{"compound": "Cu2Se", "space_group": "Pn-3m, #224", "system": "at 4.5 GPa", "method": "HSE06", "computed bandgap [eV]": 2.8, "expt.": "Cu2Se (α, Fm-3m) at ambient pressure: band gap 1.25 eV"}
{"compound": "InS", "system": "ultrathin sheet, on the lattice of InSe", "method": "HSE06@PBE", "computed bandgap [eV]": 1.7}
{"compound": "chalcopyrite BeGeP2", "system": "-1.5% uniaxial strain along [001]", "method": "HSE06@PBE", "computed bandgap [eV]": 1.4}
{"compound": "In8Te2Se3S3", "space_group": "Cm, #8", "method": "r2SCAN+D3(BJ)", "computed bandgap [eV]": 0.8}
{"compound": "HfNb3O8", "space_group": "Cm", "method": "r²SCAN", "computed bandgap [eV]": 0.0}
{"compound": "AuLi7O4", "space_group": "R-3m, #166", "system": "at 16 GPa", "method": "PBE+D3(BJ)", "computed bandgap [eV]": 3.0}
{"compound": "WTi2VS8", "space_group": "Cmm2, #35", "system": "+3.6% biaxial strain in the (001) plane, other dimensions held", "method": "r²SCAN", "computed bandgap [eV]": 0.0}
{"compound": "VOTe", "space_group": "Pmn2_1, #31", "system": "on the lattice of TaOTe", "method": "PBEsol", "computed bandgap [eV]": 0.0}
{"compound": "ordered ReSe1.5Te0.5", "space_group": "P3m1, #156", "system": "on the lattice of W2Se3Te", "method": "WC", "computed bandgap [eV]": 0.0}
{"compound": "tetragonal PbTiO3", "space_group": "P4mm, #99", "system": "-0.75% uniaxial strain along [001]", "method": "GW (G₀W₀@PBE)", "computed bandgap [eV]": 3.6}
{"compound": "MgGeSb2", "space_group": "Pna21", "system": "-1% biaxial strain in the (001) plane", "method": "PBE", "computed bandgap [eV]": 0.4}
{"compound": "spinel FeCr2S4", "space_group": "Fd-3m", "system": "at 2.5 GPa", "method": "PBE", "computed bandgap [eV]": 0.0}